Simulation summary

With PBEsol on r2SCAN+rVV10 geometries, we obtain for a zero-bias MIM junction of FE Hf0.5Zr0.5O2(001) (Pca2_1) with Mo(110) on both sides (t = 8 cation planes, ordered alloy, bcc Mo lattice-matched to the film by strain, abrupt single-domain model, P counted from cubic fluorite and pointing bottom to top, interstitial H between planes 6 and 7 (cation planes, from the bottom), one per 79 Å² of interface, uncharged cell) (remark: not checked against measurements; includes a change in the film far from the defect) a ΔE_f(added H), H2 reference at 0 K, uncorrected of 0.95 eV.